Computed values

| crystal | case | functional | remark | result |
|---|---|---|---|---|
| cleavage of the Si–Ge bond by aqueous F⁻ in the Si(OH)3-Ge(GeH3)3 cluster model of SiGe | 3 additional explicit water molecules, 1 M etchant, associative mechanism | ωB97M-V/C-PCM//B3LYP-D4 | this method missed its lab check; ωB97M-V's barriers for Ge and SiGe are far above those from measured etch rates | Gibbs energy barrier at 25 °C (largest rise from the reactants or any minimum reached first) 40.3 kJ/mol; log10 of the Eyring rate per bond in s⁻¹ (25 °C, 1 mol/L of etchant) 5.7 |
| the aqueous cleavage of the Sn-O bond of Sn(CH3)(OH)2-OSn(OH)2CH3 (a cluster model of a tin-oxo resist) by acetic acid | 3 further explicit waters, etchant at 1 mol/L, a path on which the metal first binds the new group | LC-ωPBE-D3(BJ)/SMD//B3LYP-D4 | this method missed its lab check; rough, as its top isn't a saddle; the metal has fewer neighbors than in many solids, so may react far more easily than its film; the metal may hold too few waters; ωB97M-V's barriers on metals are below measured ones; forms with a further bridge, which can be much lower, were left out | Gibbs energy barrier at 25 °C (largest rise from the reactants or any minimum reached first) 34.6 kJ/mol; log10 of the Eyring rate per bond in s⁻¹ (25 °C, 1 mol/L of etchant) 6.7 |
| the aqueous cleavage of the Si-Ge bond of SiH(GeH3)(OH)-GeH3 (a cluster model of SiGe) by F⁻ with NH4⁺ | 3 further explicit waters, etchant at 1 mol/L, its parts already together, associative path | PBE0-D3(BJ)/SMD//B3LYP-D4 | this method missed its lab check; ωB97M-V's barriers for Ge and SiGe are far above those from measured etch rates | Gibbs energy barrier at 25 °C (largest rise from the reactants or any minimum reached first) 51.5 kJ/mol; log10 of the Eyring rate per bond in s⁻¹ (25 °C, 1 mol/L of preassociated etchant) 3.8 |
| breaking of the Si-Si bond by HF in aqueous solution (SiGe modeled as the cluster SiF3-Si(SiH3)2GeH3) | 3 additional explicit water molecules, 1 M etchant, associative mechanism | r2SCAN-D4/SMD//B3LYP-D4 | this method missed its lab check; B3LYP-D4 and ωB97M-V disagree, so the saddle may be misplaced | Gibbs energy barrier at 25 °C (largest rise from the reactants or any minimum reached first) 82.4 kJ/mol; log10 of the Eyring rate per bond in s⁻¹ (25 °C, 1 mol/L of etchant) -1.6 |
| combined attack of HF and H3O⁺ on a Si(GeH3)3-GeH3 cluster representing SiGe with Si–Ge bond rupture in aqueous medium | 3 extra explicit H2O, [preassociated etchant] = 1 M, direct route, no adduct | PBE0-D3(BJ)/SMD//B3LYP-D4 | this method missed its lab check; ωB97M-V's barriers for Ge and SiGe are far above those from measured etch rates | Gibbs energy barrier at 25 °C (largest rise from the reactants or any minimum reached first) 155.1 kJ/mol; log10 of the Eyring rate per bond in s⁻¹ (25 °C, 1 mol/L of preassociated etchant) -14.4 |
| acid hydrolysis of the Ge–Si bond in the SiGe cluster model GeH2(OH)-SiH3 by aqueous H3O⁺ | microsolvated by 3 additional H2O, c(etchant) = 1 mol/L, direct path without an adduct | DLPNO-CCSD(T)/CBS//B3LYP-D4 plus ωB97M-V/SMD solvation | this method missed its lab check; probably too high, as the hydronium must stay beside the bond; ωB97M-V's barriers for Ge and SiGe are far above those from measured etch rates | Gibbs energy barrier at 25 °C (largest rise from the reactants or any minimum reached first) 216.5 kJ/mol; log10 of the Eyring rate per bond in s⁻¹ (25 °C, 1 mol/L of etchant) -25.1 |
| the aqueous cleavage of the Si-N bond of Si(NHSiH3)(NH2)2-NH2 (a cluster model of silicon nitride) by H3PO4 | 3 further explicit waters, etchant at 1 mol/L, associative path | LC-ωPBE-D3(BJ)/SMD//B3LYP-D4 | this method missed its lab check; ωB97M-V's Si-N barriers are far below those from measured etch rates | Gibbs energy barrier at 25 °C (largest rise from the reactants or any minimum reached first, even off the path) 42.8 kJ/mol |
| oxidative attack of H2O2 on the Ga–As bond of the Ga(OH)2(H2O)–AsH2 cluster model of GaAs in water | 1 further explicit water, etchant at 1 mol/L, a third alternative to the lowest path found, one-step oxidation | r2SCAN-D4/SMD//B3LYP-D4 | this method missed its lab check; a closed shell was kept, though an open one is lower; the metal has fewer neighbors than in many solids, so may react far more easily than its film; the metal may hold too few waters; ωB97M-V's barriers on metals are below measured ones | Gibbs energy barrier at 25 °C (largest rise from the reactants or any minimum reached first) 65.6 kJ/mol |
| neutral aqueous hydrolysis of SiH2(OH)-H at the Si–H bond | associative mechanism, in pure water, 3 extra water molecules treated explicitly | DLPNO-CCSD(T)/CBS//B3LYP-D4 plus ωB97M-V/SMD solvation | this method missed its lab check | Gibbs energy barrier at 25 °C (largest rise from the reactants or any minimum reached first) 116.7 kJ/mol; log10 of the Eyring rate per bond in s⁻¹ (25 °C, in pure water) -7.6 |
| the aqueous cleavage of the In-N bond of InF2(H2O)-NHIn(OH)2(H2O) (a cluster model of InN) by H2O2 (keeping its O-O bond) | 3 further explicit waters, etchant at 1 mol/L, a path on which the metal first binds the new group | ωB97M-V/C-PCM//B3LYP-D4 | this method missed its lab check; the metal has fewer neighbors than in many solids, so may react far more easily than its film; the metal may hold too few waters; ωB97M-V's barriers on metals are below measured ones; forms with a further bridge, which can be much lower, were left out | Gibbs energy barrier at 25 °C (largest rise from the reactants or any minimum reached first) 71.3 kJ/mol; log10 of the Eyring rate per bond in s⁻¹ (25 °C, 1 mol/L of etchant) 0.3 |
| aqueous oxidation of the Si-Si bond of SiH2-SiH2 in the ring SiH2(SiH2)5 (a cluster model of amorphous silicon) by H2O2 | reactants plus 3 explicit H2O, etchant conc. 1 M, multistep oxidative route | LC-ωPBE-D3(BJ)/SMD//B3LYP-D4 | this method missed its lab check | Gibbs energy barrier at 25 °C (largest rise from the reactants or any minimum reached first) 150.3 kJ/mol; log10 of the Eyring rate per bond in s⁻¹ (25 °C, 1 mol/L of etchant) -13.5 |
| the aqueous cleavage of the Ga-O bond of GaF2(H2O)-OGa(OH)2(H2O) (a cluster model of Ga2O3) by HF2⁻ | 3 further explicit waters, etchant at 1 mol/L, a path on which the metal first binds the new group | PBE0-D3(BJ)/SMD//B3LYP-D4 | this method missed its lab check; the metal has fewer neighbors than in many solids, so may react far more easily than its film; the metal may hold too few waters; ωB97M-V's barriers on metals are below measured ones; forms with a further bridge, which can be much lower, were left out | Gibbs energy barrier at 25 °C (largest rise from the reactants or any minimum reached first) 24.0 kJ/mol; log10 of the Eyring rate per bond in s⁻¹ (25 °C, 1 mol/L of etchant) 8.6 |